{"compound": "InGaZnO4", "space_group": "P2/m", "system": "Al on Ga's site next to a vacancy of Zn, Ga and Zn ordered in rows, charge -1, spin 1/2, about C1 symmetry, nucleus: Ga with 4 O at 1.83 to 1.89 Å, 2.39 Å from the atom with the most spin", "method": "HSE", "remark": "this charge is never the stable one; the isotropic part lacks core polarization", "Fermi contact term for ⁶⁹Ga [MHz]": -55.4, "⁶⁹Ga anisotropic hyperfine parameter b (A∥ = a + 2b) [MHz]": 1.07}
{"compound": "hexagonal GaN", "system": "interstitial Ti, charge +1, spin 3/2, about C3v symmetry, nucleus: Ga with 4 N at 1.94 to 1.95 Å, 5.63 Å from the atom with the most spin, mean of 3 alike", "method": "HSE", "remark": "the ground state is unsure; the isotropic part lacks core polarization", "Fermi contact term for ⁶⁹Ga [MHz]": 2.89, "⁶⁹Ga anisotropic hyperfine parameter b (A∥ = a + 2b) [MHz]": 0.14}
{"compound": "cubic GaAs", "system": "interstitial H next to the As vacancy, charge -1, spin 1/2, about C1 symmetry, nucleus: Ga with 4 As at 2.45 to 2.46 Å, 4.14 Å from the atom with the most spin", "method": "HSE", "remark": "this charge is never the stable one; the isotropic part lacks core polarization", "Fermi contact term for ⁶⁹Ga [MHz]": 116, "⁶⁹Ga anisotropic hyperfine parameter b (A∥ = a + 2b) [MHz]": 7.15}
{"compound": "monoclinic Ga2O3", "system": "Mn replacing Ga, charge +1, spin 3/2, on the Ga site with 6 O at a mean 2.00 Å, about Cs symmetry, nucleus: Ga with 4 O at 1.82 to 1.87 Å, 3.35 Å from the atom with the most spin, mean of 2 alike", "method": "PBEsol on HSE06 geometries", "remark": "the isotropic part lacks core polarization", "Fermi contact term for ⁶⁹Ga [MHz]": 11.4, "⁶⁹Ga anisotropic hyperfine parameter b (A∥ = a + 2b) [MHz]": 1.08}